DFT results

Crystal & Case & Method & Remark & Result \\
\hline
a-InGaZnO$_{4}$ & O atom (bonded to 1 In, 2 Ga and 1 Zn; 3.04 Å from the defect) at interstitial H (charge -1; as a hydroxyl; nearest metals Zn at 2.5 Å, Zn at 2.6 Å, In at 2.6 Å, In at 2.8 Å and Ga at 2.9 Å) & HSE06 on r2SCAN geometries & such values missed their lab check; a learned potential made the glass; metals trap two of the electrons, and in HSE06 such forms are almost never as stable as charge +1; includes a lasting rearrangement of the glass & ¹⁷O quadrupole coupling constant (C_Q) 2.84 MHz \\
α-quartz silicon dioxide & Si-site vacancy, charge -1, spin 1/2, about C1 symmetry, nucleus: O with 2 Si at 1.60 to 1.78 Å, part of the defect, 3.0 Å from the atom with the most spin & PBEsol on HSE06 geometries & this charge is never the stable one & ¹⁷O isotropic hyperfine coupling constant -0.41 MHz; anisotropic ¹⁷O hyperfine coupling constant b (A∥ = a + 2b) -0.82 MHz; ¹⁷O quadrupole coupling constant -6.81 MHz; atomic spin population (Voronoi partitioning) 0.002 electrons \\